DFT results

Q: What does DFT (PBEsol) give for atomic bromine adsorbed on the (0001) surface of elemental ruthenium (P63/mmc) (unreconstructed, with the A step (close-packed, with a square microfacet), on the vicinal (01-19) surface with terraces 10.5 Å wide on average, between A and B steps in turn, one Br per 8.1 Å of step, with Br at the step, in an fcc hollow, bonded to 1 Ru of the step's foot and 2 Ru of the terrace)?
A: The height above the unrelaxed step edge is -0.10 Å, the offset from the unrelaxed step edge towards the lower terrace is 3.11 Å and the shortest Br-Ru distance is 2.55 Å.